Q: What does PET-OMAD-S (machine-learned potential) give for the strontium platinum phosphide SrPtP (No. 194)?
A: The average volume per atom is 21.4 Å^3/atom.

Task: estimate the DFT (LDA) result for the magnesium zinc selenide Mg2Zn3Se5 (No. 160).
Answer: average volume per atom 23.7 Å^3/atom

Q: What does BLYP give for Zn2Hg3STe4 (No. 8)?
A: The average volume per atom is 34.2 Å^3/atom.

Q: What does TPSS give for intermetallic W2VMo (No. 225)?
A: The average volume per atom is 15.2 Å^3/atom.